Simulation summary

Within r2SCAN, a Re atom occupying a Mg lattice site in periclase (MgO) (charge +2, 3 unpaired electrons) is found to have a Re displacement from the ideal lattice site of 0.00 angstrom.